Compound, Case, Functional, Remark, Mo 3d5/2 XPS peak position on a Fermi-referenced binding-energy scale calibrated with one measured line [eV], Mo 3d5/2 chemical shift referenced to the substrate's own Mo 3d5/2 line [eV]
bare Mo(110), "surface Mo atom (bonded to 10 Mo, and to N of the adsorbate; 0.1 Å above the adsorbate-free surface's top heavy atom) beside intact adsorbed aniline, coverage 0.89 per nm²", RPBE ΔSCF on r2SCAN+rVV10 geometries, "its lab check passed, but had no case like this", 227.84, -0.06